{"compound": "As3Ga2In2N", "space_group": "Pm, monoclinic", "system": "+1% biaxial strain in the (100) plane, other dimensions held", "method": "PBE", "ΔE vs. the undeformed cell [meV atom⁻¹]": 2.036, "average in-plane stress (tensile positive) [GPa]": 1.398}